First-principles data

formula, symmetry, theory, result
In4GaTe3Se2, R-3m, HISS, computed VBM–CBM gap 0.00 eV
Ag2HfS2Se, C2/m, r2SCAN, formation energy per atom -0.88 eV per atom